Simulation summary

Compound & Case & Theory & Remark & Result \\
\hline
migration of W atoms through the bulk molybdenum lattice & - & r2SCAN meta-GGA & this method missed its lab check & energy of W in the substitutional position above its ground-state configuration there 0.00 eV; energy of the W_Mo–V_Mo pair relative to the most stable W state there 3.06 eV \\
W diffusion along the coincidence interface of Ru(0001) with Ta-terminated WC-type TaN(0001) & matched at 16:13 surface cells, rotated by 13.9°, TaN strained by 2.2% and 2.2% & RPBE & the same calculation in r2SCAN missed its lab check; an idealized interface & energy of W in the substitutional position above its ground-state configuration there 0.00 eV \\
boundary diffusion of W along the commensurate (coincidence) Ir(111)/3C-SiC(111) interface, Si termination & 4:3 surface unit cells, twist angle 30°, in-plane strain in SiC of 1.9% and 1.9% & DFT (PBEsol) & the same calculation in r2SCAN missed its lab check; an idealized interface & energy of W in the substitutional position above its ground-state configuration there 0.00 eV; energy of the W_Ir–V_Ir pair relative to the most stable W state there 1.45 eV \\